Computed values

Ti$_2$ScN$_2$ (space group C2/m) (double counting: following, bands: r2scan, kelvin: 600) was studied in r2SCAN+DMFT at 600 K, paramagnetic, where its paramagnetic DMFT band gap equals 0.0 eV, its effective mass enhancement from dynamical mean-field theory equals 1.13, its electronic specific heat coefficient γ per formula unit from dynamical mean-field theory equals 4.7 mJ/(mol K²), its DMFT persistent local moment equals 0.08 Bohr magnetons and its DMFT instantaneous local magnetic moment equals 1.521 Bohr magnetons.